Ba₄Ir₆O₁₉ (I23, #197) (wavelength: 633, thickness: 10) was studied in r2SCAN, for the best-conducting or the mean polarisation (remark: above a zero of ε1 at 0.27 eV that is too damped to count), where its E_pl of the lowest plasmon mode (best-conducting or average polarization) equals 2.10 eV. Bi₂O₆Zn (P4₂/mnm, #136) was studied in r2SCAN, where its V/N equals 12.8 Å^3/atom. Within r2SCAN, BaFSbSe₂ (Pmn2₁, #31) is found to have a clamped-ion permittivity ε_∞ computed with the r2SCAN functional of 10.89. AsBiHf₄Sb₂Ta₈ (Pmm2, #25) (nonmagnetic calculation) was studied in r2SCAN, where its ρ_calc equals 14.23 g/cm³, its crystal binding energy relative to isolated atoms equals 6.49 eV per atom and its total DOS at the Fermi energy equals 0.453 per eV per atom. Within r2SCAN, Li2PdPt (P-6m2) is found to have a bulk modulus of 106 GPa. CsTiMoO4(AsO4) (P3) (temperature: 300) was studied in Boltzmann equation in the hybrid HSE06, where its directionally averaged HSE06 κ_L at 300 K equals 0.90 W/m-K, its HSE06 Boltzmann-transport lattice thermal conductivity κ_l along the poorest-conducting direction at 300 K equals 0.40 W/m-K, its max/min LTC anisotropy at 300 K (DFT-HSE06 + BTE) equals 2.85, its average phonon linewidth-to-frequency ratio at 300 K from the Boltzmann transport equation with HSE06 equals 7.28 % and its fractional contribution of the wave-like channel to κ_ph at T = 300 K (BTE, HSE06 force constants) equals 39.17 %. BaF₇FeMn (P2₁/c, #14) was studied in r2SCAN+U, where its bulk modulus equals 58 GPa. CdAsP (Pna21) (temperature: 300) was studied in r2SCAN+rVV10, where its c-axis lattice thermal conductivity at 300 K from the Boltzmann transport equation with r2SCAN equals 6.15 W/m-K.